Task: estimate the r2SCAN result for substitutional Cu on the Zn site in cubic ZnS.
Answer: Bader charge of the Cu atom in charge state -1 0.52 e